First-principles data

r2SCAN on HSE06 geometries gives a complex of a Sc-for-Hf substitution and an Y-for-Hf substitution in monoclinic HfO2 (charge -1, spin 1/2, about C1 symmetry, nucleus: O with 2 Hf at 2.02 to 2.04 Å and 1 Y at 2.29 Å, 2.7 Å from the atom with the most spin) (remark: this charge is never the stable one; in a test radical the isotropic part was over 25% off the all-electron value) an isotropic ¹⁷O hyperfine coupling a of -13.3 MHz and an axial ¹⁷O hyperfine coupling b (A∥ = a + 2b) of -13.3 MHz.

PBEsol on HSE06 geometries gives a complex of a F-for-O substitution and a Hf-for-Al substitution in α-Al2O3 (charge +1, spin 1/2, about C1 symmetry, nucleus: O with 3 Al at 1.81 to 1.96 Å and 1 Hf at 2.12 Å, 2.12 Å from the atom with the most spin) an isotropic ¹⁷O hyperfine coupling a of -27.1 MHz, an axial ¹⁷O hyperfine coupling b (A∥ = a + 2b) of -7.93 MHz, a quadrupole coupling eQVzz/h of ¹⁷O of 2.21 MHz and a net spin on the atom (in its Voronoi cell) of 0.074 electrons.

DD-PBE0 on HSE06 geometries gives Fe on Zr's site in monoclinic ZrO2 in P21/c (charge -2, spin 2, about C1 symmetry, nucleus: O with 2 Zr at 1.96 to 2.07 Å and 1 Fe at 2.09 Å, 2.09 Å from the atom with the most spin) an isotropic ¹⁷O hyperfine coupling a of -10.7 MHz, an axial ¹⁷O hyperfine coupling b (A∥ = a + 2b) of -1.78 MHz, a quadrupole coupling eQVzz/h of ¹⁷O of 0.38 MHz and a net spin on the atom (in its Voronoi cell) of 0.039 electrons.

r2SCAN on HSE06 geometries predicts that a complex of a Sn-for-Si substitution and a Na interstitial defect in α-quartz SiO2 (charge 0, spin 1/2, about C1 symmetry, nucleus: O with 1 Si at 1.59 Å and 1 Sn at 1.99 Å, 1.99 Å from the atom with the most spin) (remark: in a test radical the isotropic part was over 25% off the all-electron value) has an isotropic ¹⁷O hyperfine coupling a of -104 MHz and an axial ¹⁷O hyperfine coupling b (A∥ = a + 2b) of -27.9 MHz.

PBEsol on HSE06 geometries predicts that Al on Ti's site next to Mg on Ti's site in rutile TiO2 in P42/mnm (charge 0, spin 1/2, about C1 symmetry, nucleus: O with 1 O at 1.33 Å, 1 Al at 1.94 Å, 1 Mg at 2.29 Å and 1 Ti at 2.63 Å, 1.33 Å from the atom with the most spin) (remark: a lower, rearranged state exists) has an isotropic ¹⁷O hyperfine coupling a of -19.7 MHz, an axial ¹⁷O hyperfine coupling b (A∥ = a + 2b) of -63.3 MHz and a net spin on the atom (in its Voronoi cell) of 0.364 electrons.

PBEsol on HSE06 geometries gives a complex of a Sc-for-Hf substitution and a Sc-for-Hf substitution in ordered Hf0.5Zr0.5O2 in Pc, #7 (polar orthorhombic phase, Hf and Zr in alternate (001) planes, charge -1, spin 1/2, about C1 symmetry, nucleus: O with 2 Zr at 2.04 to 2.14 Å and 1 Hf at 2.15 Å, 2.77 Å from the atom with the most spin) (remark: this charge is never the stable one) an isotropic ¹⁷O hyperfine coupling a of -3.73 MHz, an axial ¹⁷O hyperfine coupling b (A∥ = a + 2b) of -4.82 MHz, a quadrupole coupling eQVzz/h of ¹⁷O of 1.82 MHz and a net spin on the atom (in its Voronoi cell) of 0.029 electrons.

DD-PBE0 on HSE06 geometries predicts that a complex of a Ca-for-Ga substitution and a H interstitial defect in beta-Ga2O3 (charge +1, spin 1/2, on the Ga site with 6 O at a mean 2.00 Å, about C1 symmetry, nucleus: O with 3 Ga at 1.84 to 1.98 Å, 2.78 Å from the atom with the most spin) has an isotropic ¹⁷O hyperfine coupling a of -14.4 MHz, an axial ¹⁷O hyperfine coupling b (A∥ = a + 2b) of -11.1 MHz, a quadrupole coupling eQVzz/h of ¹⁷O of 4.18 MHz and a net spin on the atom (in its Voronoi cell) of 0.062 electrons.

r2SCAN on HSE06 geometries predicts that a complex of a Na-for-Zn substitution and a S-for-O substitution in B4 ZnO (charge 0, spin 1/2, about C3v symmetry, nucleus: O with 4 Zn at 1.96 to 1.98 Å, 3.21 Å from the atom with the most spin, mean of 3 alike) (remark: this charge is never the stable one; in a test radical the isotropic part was over 25% off the all-electron value) has an isotropic ¹⁷O hyperfine coupling a of -8.05 MHz and an axial ¹⁷O hyperfine coupling b (A∥ = a + 2b) of -7.92 MHz.